First-principles data

Calculations on the (001) facet of PdSSe (P21/c) (8.5 Å thick film) with DFT-PBEsol yield an average nearest-neighbor distance of 2.267 Å, a geometric slab thickness excluding atomic radii of 6.296 Å and a min. internuclear distance of 2.033 Å. Calculations on the (11-20) facet of bismuth antimonide (R3m) (6.7 Å thick film) with DFT-PBE yield an average nearest-neighbor distance of 2.879 Å, a geometric slab thickness excluding atomic radii of 4.225 Å and a min. internuclear distance of 2.776 Å. With DFT-PBEsol, we obtain for the (10-10) facet of GaInO3 II (11.5 Å thick film) an average nearest-neighbor distance of 1.972 Å, a geometric slab thickness excluding atomic radii of 10.77 Å and a min. internuclear distance of 1.826 Å. With DFT-PBE, we obtain for the (110) facet of silicon(IV) selenide (I-42d) (10.6 Å thick film) an average nearest-neighbor distance of 2.247 Å, a geometric slab thickness excluding atomic radii of 10.46 Å and a min. internuclear distance of 2.094 Å. Calculations on the (11-20) facet of Bi2PbSn (P3m1) (5.1 Å thick film) with DFT-PBE yield an average nearest-neighbor distance of 3.005 Å, a geometric slab thickness excluding atomic radii of 3.358 Å and a min. internuclear distance of 2.938 Å. With DFT-r2SCAN, we obtain for the (11-20) facet of As2B3Sb (P3m1) (7.0 Å thick film) an average nearest-neighbor distance of 2.066 Å, a geometric slab thickness excluding atomic radii of 6.113 Å and a min. internuclear distance of 2.005 Å. Calculations on the (100) facet of ordered Hf0.5Zr0.5O2 (P21) (5.0 Å thick film) with DFT-PBEsol yield an average nearest-neighbor distance of 1.998 Å, a geometric slab thickness excluding atomic radii of 4.187 Å and a min. internuclear distance of 1.949 Å. Calculations on the (110) facet of ditantalum pentoxide (Cmmm) (7.4 Å thick film) with DFT-PBE yield an average nearest-neighbor distance of 1.886 Å, a geometric slab thickness excluding atomic radii of 5.552 Å and a min. internuclear distance of 1.832 Å. Calculations on a (100) surface slab of magnesium metagermanate (ca. 11 Å thick, in the ordered crystal's own setting, outermost O sites occupied by Te) with DFT-PBEsol yield an average nearest-neighbor distance of 2.068 Å, an out-of-plane distance between the outermost atoms of 13.96 Å and a shortest interatomic distance between a substituted site and the remainder of the film of 2.845 Å. Calculations on the (100) facet of ordered Sn0.5Si0.5O2 (P-421m) (9.1 Å thick film) with DFT-r2SCAN yield an average nearest-neighbor distance of 1.751 Å, a geometric slab thickness excluding atomic radii of 8.702 Å and a min. internuclear distance of 1.625 Å. With PBE+D3(BJ), we obtain for a 2D sheet of PtS4Sn (P2/m) (3 ML) an average nearest-neighbor distance of 2.430 Å, an out-of-plane distance between the outermost atoms of 13.49 Å and an average layer spacing d_avg of 5.338 Å. Calculations on a (110) film of CoSi2 (about 11 Å thick, with Pt for the outermost Si) with DFT-PBEsol yield an average nearest-neighbor distance of 2.274 Å, an out-of-plane distance between the outermost atoms of 9.567 Å and a shortest interatomic distance between a substituted site and the remainder of the film of 2.345 Å.